Simulation summary

gas-phase dissociative electron attachment e⁻ + ZnCl(NEtMe) → ZnCl⁻ + NEtMe by ωB97M-V//ωB97X-D3(BJ) (remark: not checked against measurements) => thermochemical threshold energy at 0 K 0.72 eV
electron-impact cracking of PbOCl2 gas to PbCl2⁺ + O + 2e⁻ by CCSD(T)//ωB97X-D3(BJ) (remark: not checked against measurements) => thermochemical threshold energy at 0 K 11.03 eV